DFT results

In4GaSb5 in No. 166, P = 2 GPa by PBEsol => V/N 25.8 Å³ per atom
C10H7Sb3 in P-1, at 1.5 GPa by r2SCAN+D3(BJ) => V/N 13.3 Å³ per atom